| formula | functional | remark | partial charge on the product's osmium atom (Hirshfeld scheme) [e] |
|---|---|---|---|
| gas-phase addition reaction of OsO4 with N2H4 giving OsO3(NH2NH)(OH) | ωB97X-D3(BJ) | a species has a lower, rearranged form | 0.87 |